Calculated properties

Calculations on Y on Al's site next to a vacancy of Al in wurtzite AlN [P63mc] (in its lowest form at each charge) with DD-r2SCAN (remark: not checked against measurements) yield a relaxation volume (charge -1, Fermi level at the valence band top) of 15.0 Å³, a relaxation volume (charge -1, Fermi level at the conduction band bottom) of 8.0 Å³, a slope of the formation energy with tensile biaxial strain in the (001) plane (charge -1, Fermi level at the valence band top) of -595 meV/%, a slope of the formation energy with tensile strain under uniaxial stress along [100] (charge -1, Fermi level at the valence band top, minimum over orientations) of -219 meV/% and a slope of the formation energy with tensile strain under uniaxial stress along [100] (charge -1, Fermi level at the valence band top, maximum over orientations) of -197 meV/%.
Calculations on interstitial carbon just below the silicon-terminated (111) surface of NiSi2 (2.0 C atoms/nm², most stable site 2.58 to 5.16 Å deep) with r2SCAN+rVV10 on rescaled rev-vdW-DF2 geometries (remark: the same calculation in rev-vdW-DF2 missed its lab check on pure metals; a whole plane shifted sideways, so it may depend on the slab's size) yield an absorption energy (C taken from gaseous CH4 minus 2 H2, negative if exothermic) of 4.91 eV and an energy relative to C on the surface of 1.28 eV.
Calculations on the reaction BuCCH → C6H9* + H* (by C-H scission, on the surface's metal atoms; BuCCH = 1-hexyne) on pristine (100) surface of TiN (1.16 nm² cell) with RPBE//r2SCAN+rVV10 (remark: r2SCAN+rVV10 missed its lab check on barriers) yield an activation barrier (from the adsorbed state) of 1.22 eV and a transition-state energy (relative to the separated reactants) of 1.51 eV.
With ωB97M-V//ωB97X-D3(BJ), we obtain for gaseous TiBr3 a ground-state spin multiplicity of 2.